Computed values

interfacial As-vacancy–2F complex at the Al2O3/GaAs(001) interface with As termination, 0.7 Å into the GaAs from interface 1, the upper As-terminated (001) face of GaAs against Al2O3 by TASK (remark: one site in one model; a metastable level in HSE06; the same calculation in HSE06 missed its lab check) -> Et − Ev (0/-1), GaAs 0.53 eV
near-interface oxygen vacancy in the HfO2/Ga-terminated GaAs(001) stack, 4.4 Å into the amorphous HfO2 from interface 2, the lower cation-terminated (001) face of GaAs against HfO2, at a site bonded to 3 Hf by TASK (remark: one site in one model; a lower structure may be missing; the same calculation in HSE06 missed its lab check) -> Et − Ev (+2/+1), GaAs 1.31 eV